DFT results

Compound  Space group  System  Method  Remark  Result
fifth transition state in the aqueous cleavage of the Si-N bond of Si(OH)2-NH in the ring Si(OH)2NH(SiH2NH) (a cluster model of silicon nitride) by water (helped by H3PO4)  -  3 further explicit waters, etchant at 1 mol/L, associative path; at this point: Si-N breaks and Si-O breaks  B3LYP-D4/C-PCM  -  magnitude of the imaginary frequency 54 cm-1
tetragonal MoSi$_{2}$ (molybdenum disilicide)  I4/mmm  free-standing 2.94 nm thick (110) film, slab of 13 atomic layers, ordered H adlayer (5.6 atoms/nm²) on the top surface, 300 K, transport along [1-1-1], projected onto atomic spheres  r²SCAN  -  share of the ballistic conductance carried by surface states (over 75% of their weight within 5 Å of the surface) 51 %
amorphous-phase SnO$_{2}$  -  reaction Sn-O + H2 → Sn-H + H-O of one molecule with one Sn-O bond, lowest identified by screening such bonds  r²SCAN+rVV10  this method missed its lab check on reaction energies; a learned potential made the glass; the search is unsure in glasses with a metal; reducing the cations instead may be far more favourable; the attacked bond doesn't fully break  reaction energy (from the free gas and the empty glass, negative if favourable) -0.75 eV
InAlP2  P-4m2  Sc on Al's site, with the pure elements as reservoirs  rev-vdW-DF2 with HSE06 band edges  not checked against measurements  formation energy with Fermi level in mid gap -0.35 eV; most stable charge with Fermi level in mid gap 0.00 e
OH-terminated amorphous InGaZnO$_{4}$ (6.9 OH nm⁻²)  -  band of the O-H stretch of weakly hydrogen-bonded OH bonded to two Zn (the lower in wavenumber of 2 such; one mode per cell) at the reacting site before the step O-MoO2Cl* + H2O → O-MoO2(OH)* + HCl (earlier: MoO2Cl2 binds at O-H and loses Cl as HCl), A$_{cell}$ = 1.2 nm²  PBEsol  such values missed their lab check in r2SCAN+rVV10; one small patch, and a learned potential made the glass  harmonic wavenumber 3168 cm-1
substitutional fluorine impurity (F_O) in an amorphous oxide of In and Zn in the atomic ratio 1:2  -  at an O site originally bonded to Zn at 1.93 Å, Zn at 2.07 Å, Zn at 2.07 Å, Zn at 2.15 Å, Zn at 2.16 Å, Fermi level at the conduction band minimum, against ½F2 and ½O2  HSE06 (relaxed in HSE06)  a learned potential made the glass; not checked against measurements; one site in one model  formation energy (charge +1) -1.26 eV
amorphous gallium-zinc oxide (1:5 Ga:Zn)  -  O atom (of a hydroxyl; neighbours Ga at 1.93 Å (which has 4 O), Zn at 2.13 Å (4 O), Zn at 2.19 Å (4 O); H at 0.993 Å; 0.99 Å from the defect) at interstitial H (charge +1; as a hydroxyl; nearest metals Zn at 2.4 Å, Ga at 2.5 Å, Zn at 2.6 Å, Ga at 2.6 Å and Zn at 2.8 Å)  LAK with a full core hole on r²SCAN geometries  such values missed their lab check; a learned potential made the glass  shift of the onset of the O K-edge absorption (relative to the same atom without the defect) 2.19 eV; shift of the centroid of the O K-edge absorption (relative to the same atom without the defect) 0.83 eV
4H-silicon carbide  -  P-for-Si substitution paired with a Si-site vacancy, 4H polytype, charge -2, C1 but nearly Cs symmetry, atom: the defect's P, with 4 C as neighbours  r²SCAN  -  single-atom (Einstein) wavenumber (stiffest axis, with all other atoms held) 589 cm-1; single-atom (Einstein) wavenumber (middle axis, with all other atoms held) 502 cm-1; single-atom (Einstein) wavenumber (softest axis, with all other atoms held) 468 cm-1
InGaAs$_{2}$  -  recoiling Ga atom, CuAu-ordered zinc blende, 4 As nearest neighbours, 144-atom supercell at 0 K, recoil along [-0.75 1 0.93], 65° from the nearest bond direction, impact parameter 2.0 Å to the In atom 3.6 Å ahead, single trajectory, 8.29 eV recoil energy  RPBE on r²SCAN geometries  not checked against measurements  potential energy over the perfect crystal's (at the trajectory's highest frame) 6.00 eV
clean m-HfO$_{2}$(001)  -  C atom (in C3H9Si; bonded to 3 H and Si; one of 3 alike) of reacted SiMe3(NHSiMe3) (split into C3H10NSi (on Hf) and C3H9Si (on O)), surface concentration Γ = 0.95 nm⁻²  r²SCAN+rVV10  the surface is metastable, as it has a lower form; other products may be lower  shortest bond length C-H 1.09 Å; longest bond length C-H 1.10 Å; bond length C-Si 1.86 Å; height above the adsorbate-free surface's top heavy atom 2.4 Å
cubic TiC (titanium carbide)  Fm-3m  dissolved Pd, element-rich limits at μ$_{i}$ = μ$_{i}$(pure element) or where a vacancy formation energy reaches zero, other compounds neglected  r²SCAN  not checked against measurements  equilibrium activation energy of diffusion as an interstitial, from its most stable site (Ti-rich) 5.84 eV; equilibrium activation energy of diffusion as an interstitial, from its most stable site (C-rich) 6.43 eV
WF$_{6}$ on AlN(10-10) with every top Al capped by one NH$_{2}$ and every top N capped by one H  -  non-dissociative adsorption, θ = 1.08 nm⁻²  HSE06-D3//r²SCAN+rVV10  not checked against measurements; at best metastable, as a reacted form is lower in r2SCAN+rVV10; a bond of the surface opens  adsorption energy (negative if bound) -1.38 eV
amorphous indium-zinc oxide (2:1 In:Zn)  -  In atom (bonded to 6 O; 3.45 Å from the defect) at an O vacancy holding two H (charge 0; as two H on metals; the missing O was bonded to 1 In and 2 Zn; nearest metals Zn at 2.0 Å, In at 2.1 Å, Zn at 2.3 Å, In at 3.4 Å and In at 3.4 Å)  r²SCAN  such values missed their lab check, which had only other elements; a learned potential made the glass  quadrupole coupling C_Q of ¹¹⁵In -196 MHz; field-gradient asymmetry η 0.80
(101) surface of α-cristobalite SiO$_{2}$ with a single-silanol density of 4.9 nm⁻²  -  etch step (*NH)SiF(CH3)2 + HCl(g) → *NH2 + SiClF(CH3)2(g) (HCl breaking the last Si-N back bond), 1.63 nm² slab model  r²SCAN+rVV10  this method missed its lab check on barriers; a higher saddle may lie on the way; the saddle covers only a later part of the step  activation barrier (from the adsorbed state) 0.74 eV; transition-state energy (relative to the separated reactants) 0.10 eV
defect complex of an oxygen vacancy and an added hydrogen atom near the a-HfO$_{2}$/a-InGaZnO$_{4}$ heterointerface  -  d$_{int}$ = 2.0 Å (in a-InGaZnO$_{4}$, from interface #2)  HISS  one site in one model; a nearby site is lower; a lower state of another sort isn't counted; a lower structure may be missing; the passivant doesn't stay bonded at the defect; its depth differs with its charge; not checked against measurements  binding energy (positive if bound) relative to a free H atom (charge +2 before and after) 1.80 eV; binding energy (positive if bound) relative to a free H atom (Fermi level at the CBM of amorphous InGaZnO4) 2.52 eV
amorphous gallium-zinc oxide (2:1 Ga:Zn)  -  O atom (bonded to 2 Ga and 1 Zn; to 3 Ga without the defect; 3.64 Å from the defect) at an O vacancy with one H 4.1 Å away (charge -1; as H on metal; the missing O was bonded to 2 Ga and 1 Zn; the metals nearest to the vacant site are Zn at 1.3 Å, Ga at 1.4 Å, Ga at 2.5 Å, Ga at 3.3 Å and Ga at 3.7 Å)  r²SCAN  not checked against measurements; a learned potential made the glass; metals trap two of the electrons; includes a lasting rearrangement of the glass; without the cell's charged background, about 0.2 eV higher per unit of positive charge; with the core hole its sign may differ  initial-state O 1s binding-energy shift (relative to its element's mean in the defect-free film) -0.31 eV; initial-state O 1s binding-energy shift (relative to the same atom without the defect) -0.35 eV
MoOCl$_{4}$* → MoCl$_{4}$* + O* on Cl-precovered, Si-terminated Mo$_{3}$Si(110) (7.4 Cl/nm²)  -  lateral cell area: 1.35 nm²  harmonic transition-state theory on RPBE//rev-vdW-DF2  the layer rearranges into a higher form than its reference, and a lower one may exist; may be too fast, as any rise to the separated fragments isn't counted; the reactant is unbound in this method, so this means little  log10 of the forward rate constant in s⁻¹ (200 °C) -18.3; log10 of the forward rate constant in s⁻¹ (300 °C) -13.2; log10 of the forward rate constant in s⁻¹ (400 °C) -9.7
reaction MoCp2Cl2* → Mo(cyclo[CCHCHCHCH])CpCl2* + H* on Mo(110) precovered with 6.8 Cl per nm²  -  lateral cell area: 1.75 nm²  RPBE//rev-vdW-DF2  an adsorbed state may be short-lived; the reactant is unbound in this method, so this means little  activation barrier from the adsorbed reactant 1.05 eV
amorphous indium-zinc oxide (1:1 In:Zn)  -  Zn atom (bonded to 4 O; to 3 O without the defect; 3.52 Å from the defect) at interstitial H (charge -1; as a hydroxyl; nearest metals Zn at 2.4 Å, Zn at 2.5 Å, Zn at 2.6 Å, Zn at 2.8 Å and In at 3.3 Å)  r²SCAN  not checked against measurements; a learned potential made the glass; it may ionize in a larger cell; metals trap two of the electrons, and in HSE06 such forms are almost never as stable as charge +1; without the cell's charged background, about 0.2 eV higher per unit of positive charge; with the core hole its sign may differ  initial-state Zn 1s binding-energy shift (relative to its element's mean in the defect-free film) 0.41 eV; initial-state Zn 1s binding-energy shift (relative to the same atom without the defect) -0.19 eV
a-SiOCN containing 11 at.% H (Si$_{40}$O$_{40}$N$_{18}$C$_{10}$H$_{14}$ cell)  -  reaction Si-O + HBr → Si-Br + H-O of one molecule with one Si-O bond, one scissile bond of 1.63 Å selected for a low-lying transition state, with 4 O around the target Si and 2 Si around the leaving O, whose other bond is at 156° to it  r²SCAN+rVV10  this method missed its lab check on reaction energies; the glass is a bond-switching model  reaction energy (from the free gas and the empty glass, negative if favourable) 0.03 eV
Sn at the Ru(0001)/TiN(111) coincidence interface with Ti-terminated TiN  -  lowest-energy site, one solute atom per 1.01 nm², 16:13 surface unit cell match, twist angle 13.9°, TiN strain 0.3% and 0.3%  r²SCAN  an idealized interface, with no sites tried inside the TiN  shortest Sn-Ru distance from the solute 2.71 Å; shortest Sn-Ti distance from the solute 2.79 Å; shortest Sn-N distance from the solute 3.66 Å; Bader charge of the Sn solute 0.06 e; Hirshfeld magnetic moment of the Sn solute 0.00 μB; Voronoi volume of the Sn solute 15.4 Å³
amorphous In2O3  -  In atom (bonded to 5 O at 2.03 to 2.17 Å), defect-free, quenched sample 5  LAK on r²SCAN geometries  such values missed their lab check, which had only other elements; a learned potential made the glass  quadrupole coupling C_Q of ¹¹⁵In 147 MHz
single H substituting for one O in amorphous In–Si oxide of composition In:Si = 5:1  -  mean value over the sites  HSE06 (relaxed in HSE06)  a learned potential made the glass; not checked against measurements  reaction energy per H of filling the vacancy from H2 gas (negative if favourable) (charge 0 when empty and +1 when filled, Fermi level at the conduction band minimum) -0.61 eV; reaction energy per H of filling the vacancy from H2 gas (negative if favourable) (charge +2 when empty and +1 when filled, Fermi level at the conduction band minimum) -0.14 eV
cubic NbC (niobium carbide)  Fm-3m  vacancy-assisted Sb migration, replacing carbon, with a carbon-site vacancy as its partner  PBEsol on r²SCAN geometries  the same calculation in r2SCAN missed its lab check; the ideal crystal is unstable in this method  activation energy of diffusion at a fixed vacancy concentration 3.16 eV